Simulation summary

DFT-r2SCAN gives Cd₅MgS₄Te₂ (P3m1, No. 156) (remark: without LO-TO splitting) a highest-frequency Γ mode without LO–TO splitting of 358 cm⁻¹.